DFT results

Crystal & Symmetry & Functional & Incompressibility [GPa] \\
\hline
CaMgAsI & P3m1, No. 156 & r2SCAN+rVV10 & 40 \\
Cu3In5As2Se6 & I-43m, No. 217 & r2SCAN+rVV10 & 62 \\
Cu3Ga2IrO6 & P63/mcm, No. 193 & r2SCAN meta-GGA & 176 \\
Cu3Mg16O19 & P1, No. 1 & r2SCAN+U & 167 \\
Ba2Sc8Mg7Zr16C19 & R-3m, No. 166 & r2SCAN meta-GGA & 80 \\
Sn(AsO4)(OH)·H2O & P-1, No. 2 & r2SCAN meta-GGA & 48 \\
AgAl5Te2Se6 & P2, No. 3 & r2SCAN+rVV10 & 42 \\
beta-Cu2Se & - & r2SCAN meta-GGA & 93 \\